According to r2SCAN+rVV10, C4 Sb1 in #12 has a ρ of 3.65 g/cm3 and a cohesive energy per atom of 6.35 eV atom⁻¹. According to G₀W₀@HSE06 with spin-orbit coupling, Ca1 O1 Pb1 Sr2 in #123 (start: HSE06) has a G0W0 class margin of 0.47 eV, an E_inv (G0W0, negative for inverted bands) of -0.58 eV and a persistent inversion energy in the single-shot GW approximation of -0.47 eV. According to PBEsol+DMFT at 600 K, paramagnetic, As1 Cs1 Mn4 S3 in #63 (double counting: following, kelvin: 600) has a charge gap of the paramagnetic DMFT solution of 2.2 eV, a largest persistent on-site moment along one axis in the paramagnetic DMFT solution of 4.70 Bohr magnetons and a largest equal-time local moment along one axis in DMFT of 4.74 Bohr magnetons. At the r2SCAN level, Cu1 Fe3 Pt4 in #123 shows a maximum magnetic moment on an individual atom of 3.45 Bohr magnetons, a saturation magnetic polarisation Js of 1.19 T, a Fermi-level spin polarization magnitude of 48 % and a lowest energy among non-FM spin configurations, referenced to FM of 9 meV per magnetic atom.